DFT results

Calculations on Ti$_{6}$Bi$_{2}$P (P$\bar{6}$2m, #189) with r²SCAN yield an incompressibility of 116 GPa.